Simulation summary

Within optB88-vdW//rev-vdW-DF2, scission of surface-bound Rh(CH₂CHCH₂)(CO)₂ into surface-bound Rh(CO)₂ and CH₂CHCH₂ on Rh(111) predosed with O to 7.9 atoms/nm² (slab cell with a surface area of 1.01 nm²) (remark: the same calculation in rev-vdW-DF2 missed its lab check on clean surfaces' barriers; the layer rearranges into a higher form than its reference, and a lower one may exist; the search may have missed a lower arrangement of the layer; DFT didn't follow the whole path) is found to have an activation barrier relative to the adsorbed reactant of 1.83 eV, a transition-state energy relative to the gas-phase reactant of -0.24 eV and a difference in gas-referenced transition-state energy between the covered and clean surfaces (covered − clean) of 2.40 eV.
Within RPBE//rev-vdW-DF2, the reaction Si3H8* → SiH3SiH2SiH2* + H* on Si-terminated NiSi2(111) precovered with 7.8 CO per nm² (1.15 nm² cell) (remark: the surface itself rearranges; the layer rearranges into a lower form than its reference; an adsorbed state may be short-lived; the layer has a lower arrangement that the search missed; counts from the reactant's rearranged layer; the top may be too high, as its layer is in a higher form than the reactant's; the layer is metastable; the reactant is unbound in this method, so this means little) is found to have an activation barrier relative to the adsorbed reactant of 1.25 eV.
Within optB88-vdW//rev-vdW-DF2, the surface reaction Ir(hfac)(CO)₂* -> Ir(CF₃C(O)CC(CF₃)O)(CO)₂* + H* over the (111) facet of Ir precovered with 5.6 NH per nm² (1.61 nm² cell, hfac: hexafluoroacetylacetonate) (remark: the same calculation in rev-vdW-DF2 missed its lab check on clean surfaces' barriers; the layer rearranges into a lower form than its reference; the layer has a lower arrangement that the search missed; the barrier may be too high, as the path starts above the reactants' lowest state; counts from the reactant's rearranged layer; the top may be too high, as its layer is in a higher form than the reactant's; the search may have missed a lower arrangement of the layer) is found to have an activation barrier relative to the adsorbed reactant of 2.14 eV.
the reaction Ru(EtCp)2* → Ru(EtCp)* + (EtCp)* on Al-terminated RuAl(100) precovered with 13.6 H per nm² (1.61 nm² cell) was studied in optB88-vdW//rev-vdW-DF2 (remark: the same calculation in rev-vdW-DF2 missed its lab check on clean surfaces' barriers; DFT didn't follow the whole path), where its activation barrier relative to the adsorbed reactant equals 1.31 eV.
ZrI* decomposition to Zr* + I* on Si-terminated ZrSi₂(021) (axis convention c < a < b) was studied in r2SCAN+rVV10//rev-vdW-DF2 (remark: the same calculation in rev-vdW-DF2 missed its lab check), where its activation barrier relative to the adsorbed reactant equals 1.22 eV.
Co–CH₃NC(CH₃)NCH₂ bond cleavage, Co(CH₃NC(CH₃)NCH₂)* → Co* + CH₃NC(CH₃)NCH₂*, on Co/Si-terminated CoSi₂ (110) was studied in r2SCAN+rVV10//rev-vdW-DF2 (remark: the same calculation in rev-vdW-DF2 missed its lab check; an earlier saddle may be higher), where its activation barrier relative to the adsorbed reactant equals 0.27 eV.
Within RPBE//rev-vdW-DF2, N₂H₄* → NH₂NH* + H*, Ru(0001), 3.1 Me-amd nm⁻² precoverage (1.59 nm² cell, Me-amd: N,N'-dimethylacetamidinate) (remark: the reactant is unbound in this method, so this means little) is found to have an activation barrier relative to the adsorbed reactant of 0.91 eV.
the elementary step HCOOH* → HCOO* + H* on Cl-covered Mo(321) with 7.2 preadsorbed Cl atoms per nm² (slab cell with a surface area of 1.11 nm²) was studied in optB88-vdW//rev-vdW-DF2 (remark: the same calculation in rev-vdW-DF2 missed its lab check on clean surfaces' barriers; the layer rearranges into a higher form than its reference, and a lower one may exist), where its activation barrier relative to the adsorbed reactant equals 0.31 eV.
Within optB88-vdW//rev-vdW-DF2, the reaction SiBr2N(CH3)2* → SiBrN(CH3)2* + Br* on Si/Ti-terminated C54-TiSi2(131) (axes a < b < c) (remark: the same calculation in rev-vdW-DF2 missed its lab check; a bond is so stretched that an adsorbate may be little more than its pieces; the path may not begin at the reactant's pose) is found to have an activation barrier relative to the adsorbed reactant of 0.00 eV.
Within r2SCAN+rVV10//rev-vdW-DF2, the reaction Ni(tmeda)(C2H5)Cl* → Ni(tmeda)Cl* + C2H5* on Ni(111) (tmeda: tetramethylethylenediamine) (remark: the same calculation in rev-vdW-DF2 missed its lab check; the barrier may be too low, as DFT didn't follow the whole path) is found to have an activation barrier relative to the adsorbed reactant of 0.04 eV.
the elementary step Al(CH₃)₂ClI* → Al(CH₃)ClI* + CH₃* over Al/Cu-terminated η2-CuAl(001) with lattice axes ordered b < c < a was studied in RPBE//rev-vdW-DF2, where its activation barrier relative to the adsorbed reactant equals 1.00 eV.
Within rev-vdW-DF2, Hf(HCl)(NH)Cl₃(ads) → Hf(NH)Cl₃(ads) + HCl(ads) on mixed-terminated (Hf/N) HfN(100) (remark: this method missed its lab check; freeing the products takes more than this barrier; only an estimate, as no saddle converged; a reactant or product has no intact minimum) is found to have an activation barrier relative to the adsorbed reactant of 0.25 eV.
Within optB88-vdW//rev-vdW-DF2, NbF₅* → NbF₄* + F* on I-precovered, Si-terminated NbSi₂(101̄2) (5.2 I/nm²) (slab cell with a surface area of 1.53 nm²) (remark: the same calculation in rev-vdW-DF2 missed its lab check on clean surfaces' barriers; the saddle is mainly another motion than the bond's breaking) is found to have an activation barrier relative to the adsorbed reactant of 0.41 eV.
Within optB88-vdW//rev-vdW-DF2, the reaction SiI3* → SiI2* + I* on Mo/Si-terminated tetragonal MoSi2(110) (remark: the same calculation in rev-vdW-DF2 missed its lab check) is found to have an activation barrier relative to the adsorbed reactant of 0.26 eV.
Within optB88-vdW//rev-vdW-DF2, SiHI₂* → SiI₂* + H* on O-precovered, Si-terminated Mo₃Si(110) (5.9 O/nm²) (slab cell with a surface area of 1.35 nm²) (remark: the same calculation in rev-vdW-DF2 missed its lab check on clean surfaces' barriers; the layer rearranges into a higher form than its reference, and a lower one may exist) is found to have an activation barrier relative to the adsorbed reactant of 1.03 eV.
Within optB88-vdW//rev-vdW-DF2, the reaction CH* → C* + H* on Ni-terminated δ-Ni2Si(100) (axes b < a < c) precovered with 13.4 Si per nm² (slab cell with a surface area of 1.05 nm²) (remark: the same calculation in rev-vdW-DF2 missed its lab check on clean surfaces' barriers) is found to have an activation barrier relative to the adsorbed reactant of 1.93 eV and a difference in gas-referenced transition-state energy between the covered and clean surfaces (covered − clean) of -0.18 eV.
loss of a C atom from CHCHCCHC* to the Al-terminated NiAl(100) surface, leaving CHCHCCH* + C* was studied in rev-vdW-DF2 (remark: this method missed its lab check), where its activation barrier relative to the adsorbed reactant equals 1.20 eV.
the dissociation step *CCHCHC → *CHCHC + *C on the (111) facet of Pt was studied in optB88-vdW//rev-vdW-DF2 (remark: the same calculation in rev-vdW-DF2 missed its lab check), where its activation barrier relative to the adsorbed reactant equals 1.83 eV.
the reaction Ni(iPr-dad)2* → Ni(CH3CH(CH3)NCHCHNC(CH3)CH3)(iPr-dad)* + H* on Ni/Si-terminated NiSi(111) precovered with 2.6 Si per nm² (1.54 nm² cell, iPr-dad: 1,4-diisopropyl-1,4-diazabutadiene) was studied in rev-vdW-DF2 (remark: this method missed its lab check on clean surfaces' barriers; DFT didn't follow the whole path), where its activation barrier relative to the adsorbed reactant equals 0.55 eV and its transition-state energy relative to the gas-phase reactant equals -1.24 eV.
Within RPBE//rev-vdW-DF2, the reaction AlH(iPr-amd)* → Al(iPr-amd)* + H* on Al-terminated Ni2Al3(10-11) (iPr-amd: N,N'-diisopropylacetamidinate) (remark: the top lies below the separated reactants or products) is found to have an activation barrier relative to the adsorbed reactant of -0.11 eV.
the surface reaction Mo(NH₃)Br₃(ads) → Mo(HBr)(NH₂)Br₂(ads) on Mo/N-terminated β-Mo₂N(001) was studied in RPBE//rev-vdW-DF2 (remark: the barrier may be too low, as DFT didn't follow the whole path; the barrier may be far too high, as the path may not begin at the reactant's lowest pose), where its activation barrier relative to the adsorbed reactant equals 2.08 eV.
Within RPBE//rev-vdW-DF2, the reaction Si3H8* → SiH3SiH2SiH2* + H* on Si-terminated PtSi(011) (axes b < a < c) precovered with 4.4 PF3 per nm² (1.58 nm² cell) (remark: the layer has a lower arrangement that the search missed; the search may have missed a lower arrangement of the layer; the saddle is mainly another motion than the bond's breaking; the reactant is unbound in this method, so this means little) is found to have an activation barrier relative to the adsorbed reactant of 0.87 eV.
the reaction SiCl4* → SiCl3* + Cl* on Si-terminated MnP-type RhSi(011) (axes b < a < c) precovered with 3.8 PF3 per nm² (1.58 nm² cell) was studied in RPBE//rev-vdW-DF2 (remark: the reactant is unbound in this method, so this means little), where its activation barrier relative to the adsorbed reactant equals 2.28 eV.
Within rev-vdW-DF2, the reaction Al(CH3)2Cl* → Al(CH3)Cl* + CH3* on Al-terminated γ-TiAl(110) precovered with 8.8 Cl per nm² (slab cell with a surface area of 1.37 nm²) (remark: this method missed its lab check on clean surfaces' barriers; the surface itself rearranges; the layer rearranges into a lower form than its reference; an adsorbed state may be short-lived; the layer has a lower arrangement that the search missed; the barrier may be far too high, as the path may not begin at the reactant's lowest pose; the saddle has no imaginary mode on a rigid slab; counts from the reactant's rearranged layer; the top may be too high, as its layer is in a higher form than the reactant's; the search may have missed a lower arrangement of the layer; may include a further rebuilding of the surface; the layer is metastable; the saddle is mainly another motion than the bond's breaking) is found to have an activation barrier relative to the adsorbed reactant of 1.71 eV.
Within r2SCAN+rVV10//rev-vdW-DF2, Ti(C₆H₆)₂(NH₃)(ads) → Ti(C₆H₆)₂(ads) + NH₃(ads) on mixed-terminated (N/Ti) TiN(100) (remark: the same calculation in rev-vdW-DF2 missed its lab check) is found to have an activation barrier relative to the adsorbed reactant of 0.17 eV.
Within RPBE//rev-vdW-DF2, the cleavage of adsorbed SiHCl₃ to adsorbed SiHCl₂ plus adsorbed Cl on Ru/Si-terminated CsCl-type RuSi(110) precovered to 3.1 PF₃ per nm² (slab cell with a surface area of 0.97 nm²) (remark: the path may rise further; only an estimate, as no saddle converged; the reactant is unbound in this method, so this means little) is found to have an activation barrier relative to the adsorbed reactant of 1.23 eV.
CH₃CC* → CH₂CC* + H* over the clean Al-terminated D023-ZrAl₃(110) surface was studied in rev-vdW-DF2 (remark: this method missed its lab check), where its activation barrier relative to the adsorbed reactant equals 1.10 eV.
Within r2SCAN+rVV10//rev-vdW-DF2, the reaction CH₄* → CH₃* + H* on Co/Si-terminated CoSi(100) precovered with 6.8 CH₃ per nm² (slab cell with a surface area of 1.17 nm²) (remark: the same calculation in rev-vdW-DF2 missed its lab check on clean surfaces' barriers; the slab's lower magnetic state isn't used) is found to have an activation barrier relative to the adsorbed reactant of 1.05 eV, a transition-state energy relative to the gas-phase reactant of 0.85 eV and a difference in gas-referenced transition-state energy between the covered and clean surfaces (covered − clean) of 0.47 eV.